Simulation summary

compound & space group & system & method & remark & result \\
\hline
MnZnF4 & Pnc2 & neutral Mn interstitial, 24-atom cell & LDA+U & not the ground state & net spin moment of the cell 25 μB; largest spin moment on one atom 4.685 μB \\
monoclinic SnH$_{2}$F$_{2}$ & #4 & substitutional Ga on the Sn site, 1-in-6 replacement & optPBE-vdW & - & net spin moment of the cell 1 μB \\
VMoO5 & P4/n & Mg substituting for Mo, 1 in 4 & r2SCAN meta-GGA & - & net spin moment of the cell 0.000 μB; largest spin moment on one atom 0.000 μB \\
orthorhombic copper germanate & #51 & substitutional Mg on the Cu site, Mg doping level: 12.5% & PBEsol+U+D3 & not the ground state; doubtful & net spin moment of the cell 3 μB; largest spin moment on one atom 0.693 μB \\
double perovskite strontium aluminum niobate & - & substitutional Cr on the Al site, 1-in-4 replacement & r2SCAN meta-GGA & - & net spin moment of the cell 3 μB; largest spin moment on one atom 2.431 μB \\
EuMg2H6 & P4/mmm & neutral H vacancy (14-fold site), 36-atom cell & r2SCAN meta-GGA & doubtful & net spin moment of the cell 29 μB \\
rhombohedral IGZO & #160 & substitutional Au on the Zn site, 1-in-4 replacement & mBEEF & - & net spin moment of the cell 1 μB; largest spin moment on one atom 0.481 μB \\
orthorhombic copper(II) tantalate & #44 & substitutional Nb on the Ta site, 1-in-8 replacement & vdW-DF2 & - & net spin moment of the cell 3.998 μB; largest spin moment on one atom 0.574 μB \\
rhombohedral AlGa$_{5}$N$_{4}$P$_{2}$ & #146 & neutral N self-interstitial, supercell size: 24 atoms & WC & - & net spin moment of the cell 1 μB; largest spin moment on one atom 0.487 μB \\
cubic perovskite thallium manganese chloride & #221 & substitutional In on the Mn site, 1-in-6 replacement & r2SCAN+rVV10 & - & net spin moment of the cell 4 μB; largest spin moment on one atom 4.486 μB \\
trigonal cesium scandium molybdate & #164 & substitutional Ta on the Mo site, 1-in-6 replacement & HSE06 hybrid DFT & - & net spin moment of the cell 1 μB; largest spin moment on one atom 0.633 μB \\
chalcopyrite CuInSe2 & I-42d & Ni substituting for Cu, 10% Ni & r2SCAN meta-GGA & doubtful: the moment doesn't fit the electron count, so bands are partly filled on this k-mesh & net spin moment of the cell 1.25 μB; largest spin moment on one atom 0.937 μB \\